When Ba2Cu3O5 in Cmmm is calculated with MACE-MPA-0 (machine-learned potential), the K0 is 90 GPa.

When V5O12 in P1 is calculated with HSE06 hybrid DFT (remark: doubtful), the computed largest gap near EF is 2.495 eV.

We ran HSE06 hybrid DFT on NbMo2Pt(110) in Ama2 (4.1 Å thick film) (remark: doubtful: it includes the strain energy of another functional's geometry) and found that its γ_surf is 2.71 J m-2.

We ran DFT (PBEsol) on ScPtAu in I4mm and found that its E_f is -0.91 eV per atom.